Computed values

formula & system & method & remark & result \\
\hline
SiMe3Cl adsorbed on bare tetragonal SrTiO3(001), SrO-ended & coverage 0.83 per nm², reacted: split into SiC3H9 (on O) and Cl (on Sr), 1 Si-Cl bond opened & HSE06-D3//r2SCAN+rVV10 & not checked against measurements; the real surface's reconstruction is left out; other products may be lower & E$_{ads}$ for reactive adsorption from the gas phase (negative if exothermic) -3.09 eV \\
short-circuited NiAl/PbTiO$_{3}$/NiAl (001) heterostructure with Ni-terminated NiAl and with PbTiO$_{3}$ in the tetragonal P4mm phase & film of 16 cation layers, bottom termination TiO$_{2}$, top termination PbO, CsCl-structure NiAl electrodes matched to the film lattice, ideal abrupt interfaces, single-domain, P directed toward the bottom interface & RPBE on r2SCAN+rVV10 geometries & not checked against measurements; carriers spilled into the film in r2SCAN+rVV10, so barriers and fields reflect a pinned band edge, not the interface & out-of-plane electric field E$_{z}$ inside the film (negative if antiparallel to P) -4.1 MV/cm \\